With hybrid DFT (HSE06), we obtain for Eu4STe3 [C2/m] (remark: doubtful) a calculated energy band gap of 0.96 eV.
Calculations on tetragonal HfO$_{2}$ (under biaxial strain of -3% in the (110) plane) with hybrid DFT (HSE06) yield a calculated energy band gap of 6.20 eV. When HfO2 (phase not stated) is measured, the band gap is 6.0 eV (gate oxide).